According to r²SCAN ΔSCF on r²SCAN+rVV10 geometries, a Cl atom (bonded to 3 Ni of the surface) of the adsorbed product of the step MoO2Cl2 → MoO2Cl* + Cl* on clean (111) surface of nickel (coverage 1.20 per nm²) (remark: its lab check passed, but had no case like this; the product may have lower forms) has a Cl 2p3/2 binding energy (referenced to the Fermi level, calibrated to one measured line) of 198.60 eV.
According to r²SCAN+rVV10, an adjacent Mn-on-W and O-on-Se substitution pair in suspended monolayer 2H-WSe₂ (remark: a lower bound, as the guest's own compounds aren't counted; not checked against measurements) has an E_f(q=0) (W-rich, Mn referenced to α-Mn, O referenced to O₂ gas) of -1.24 eV and an E_f(q=0) (Se-rich, Mn referenced to α-Mn, O referenced to O₂ gas) of -2.05 eV.
According to r²SCAN+rVV10 on rev-vdW-DF2 geometries, an ordered monolayer of the phosphonic acid C11H26NO3P (R-PO(OH)2 → RPO3H* + ½ H2, R = 11-aminoundecyl) on (110) face of bare tungsten (4.72 molecules per nm², 1 per cell) (remark: not checked against measurements) has a reaction energy per molecule relative to the uncoated surface and gas-phase molecules (negative = favorable) of -4.07 eV and a WF of the uncoated surface of 5.02 eV.
According to r²SCAN ΔSCF, Sc on Al's site next to Zr on Al's site in wurtzite AlN (P63mc) (charge +1, atom: Zr with 4 N at 2.03 to 2.06 Å, part of the defect) (remark: such values missed their lab check, which had only other elements) has a Zr 3d core-level shift with respect to Zr_Al in the +1 charge state of -0.08 eV, a Zr 3d BE shift due to initial-state effects, relative to the Zr-on-Al defect at q = +1 of -0.06 eV and a Zr 3d XPS shift due to final-state effects (referenced to zirconium substituting for aluminum in the +1 charge state) of -0.02 eV.